Calculated properties

Task: estimate the PBEsol result for a (100)-oriented surface of AlScGe (space group Cmcm, orthorhombic) (3.9 Å film).
Answer: DOS within ~0.2 eV of EF 0.618 states/eV per atom

Q: What does HSE06 give for Ca₄Sr₂Ba (space group P3m1, trigonal)?
A: The DOS within ~0.4 eV of EF is 1.035 states/eV per atom.

Task: estimate the HSE06 result for the (11-20) surface of Sr2PdCuAs2 (space group P-6m2) (8.4 Å film) (remark: doubtful: it includes the strain energy of another functional's geometry).
Answer: surface formation energy 0.9 J m-2

Q: What does HISS give for a (110)-oriented surface of Ag₂BaSiSe₂Te₂ (space group Fmm2, orthorhombic) (3.6 Å film)?
A: The valence band maximum below the vacuum level is 6.0 eV.

Q: What does r²SCAN give for ordered RuGe₀.₂₅Si₀.₇₅ (space group P4/mmm, tetragonal)?
A: The a-axis length is 2.935 angstrom and the length of lattice vector c is 11.77 angstrom.

Q: What does HSE06 give for a (110) film of EuIn4 (about 9 Å thick, with Mg for the outermost In)?
A: The magnetic moment is 1.4 μ_B/atom.

Q: What does r²SCAN give for Y substituting for Hf in HfMn (space group Fd-3m) (1 in 12) (remark: doubtful: two programs disagree under PBEsol)?
A: The DOS within ~0.4 eV of EF is 0.859 states/eV per atom and the max. atomic spin moment ms is 3.467 Bohr magnetons.

Task: estimate the BLYP result for Pb substituting for Cu (site 2 of 3) in Cu2GaAlO4 (space group Imm2) (1 in 8) (remark: doubtful: it includes the strain energy of another functional's geometry).
Answer: substitution energy E_sub 1.5 eV